Formula & Symmetry & Method & Result \\
\hline
Sr$_{4}$Ta$_{3}$O$_{10}$ & I4/mmm & r²SCAN & distance between the nearest tantalum and oxygen atoms 2.00 Å; distance between the nearest strontium and oxygen atoms 2.42 Å \\
FeSc$_{2}$NpO$_{8}$ & Cmmm & HSE & magnitude of the largest Fe magnetic moment within atomic spheres 4.00 μB; magnitude of the largest O magnetic moment within atomic spheres 0.11 μB \\
Cs$_{3}$Rb$_{4}$AgF$_{8}$ & C2/m & r²SCAN & m$_{h}$* (∥ c) 34 mₑ; effective hole mass parallel to b 34 mₑ \\
CuAu$_{2}$Zn$_{8}$ & C2/m & r²SCAN & unscreened intraband plasma energy 7.60 eV; smallest principal Drude plasma energy ħω_p 6.63 eV; energy of the lowest-lying plasmon 11.92 eV; localised surface plasmon Q factor (−ε$_{1}$/ε$_{2}$) for 633 nm light 1.3; solar absorptance α$_{s}$ (opaque) 22 %; visible light transmittance of a 10 nm film 27 % \\